First-principles data

compound	method	remark	result
interstitial H in amorphous In-Ga-Sn oxide (In:Ga:Sn = 1:1:1)	DFT-HSE06	a learned potential made the glass; not checked against measurements; leaves out levels buried in the valence band; some of its traps are shallow in r2SCAN, and may ionise in a larger cell	standard deviation over sites of the filled Kohn-Sham defect level (charge -1, as a hydroxyl beside two trapped electrons) 0.46 eV
interstitial H in amorphous In-Ge-O with an In/Ge atomic ratio of 5/1	DFT-HSE06	a learned potential made the glass; not checked against measurements; leaves out levels buried in the valence band; some of its traps are shallow in r2SCAN, and may ionise in a larger cell	standard deviation over sites of the filled Kohn-Sham defect level (charge -1, as a hydroxyl beside two trapped electrons) 0.29 eV
oxygen vacancy in amorphous indium–titanium oxide (In:Ti atomic ratio 5:1)	HISS	a learned potential made the glass; leaves out levels buried in the valence band; some of its traps are shallow in r2SCAN, and may ionise in a larger cell	standard deviation over sites of the filled Kohn-Sham defect level (charge 0) 0.47 eV
interstitial H in amorphous In-Si oxide (In:Si = 14:1)	DFT-HSE06	a learned potential made the glass; not checked against measurements; leaves out levels buried in the valence band; some of its traps are shallow in r2SCAN, and may ionise in a larger cell	standard deviation over sites of the filled Kohn-Sham defect level (charge -1, as a hydroxyl beside two trapped electrons) 0.37 eV
interstitial H in amorphous In2O3 (in cells of 150 atoms)	DD-PBE0	a learned potential made the glass; not checked against measurements; leaves out levels buried in the valence band; some of its traps are shallow in r2SCAN, and may ionise in a larger cell	standard deviation over sites of the filled Kohn-Sham defect level (charge -1, as a hydroxyl beside two trapped electrons) 0.28 eV
interstitial H in amorphous Ga-Sn-O with an Ga/Sn atomic ratio of 1/1	DD-PBE0	a learned potential made the glass; not checked against measurements; leaves out levels buried in the valence band; some of its traps are shallow in r2SCAN, and may ionise in a larger cell	standard deviation over sites of the filled Kohn-Sham defect level (charge -1, as a hydroxyl beside two trapped electrons) 0.47 eV
oxygen vacancy in amorphous tin–zinc oxide (Sn:Zn atomic ratio 1:2)	HSE06 (relaxed in HSE06)	a learned potential made the glass; probably too shallow; leaves out levels buried in the valence band; some of its traps are shallow in r2SCAN, and may ionise in a larger cell	standard deviation over sites of the filled Kohn-Sham defect level (charge 0) 0.25 eV